Computed values

compound	case	theory	remark	spacing between the facing atomic planes of layers 1 and 2 (from the bottom) [Å]	spacing between the facing atomic planes of layers 2 and 3 (from the bottom) [Å]
3-layer-thick MoS2 nanosheet in AbA/BcB/CaC registry	sites lettered from the bottom, anions in capitals	rev-vdW-DF2	not checked against measurements	3.017	3.017